compound & symmetry & theory & remark & ΔHf [eV atom⁻¹] \\
\hline
CsLuMn2O6 & #187 & SCAN & doubtful: it includes the strain energy of another functional's geometry & -2.04 \\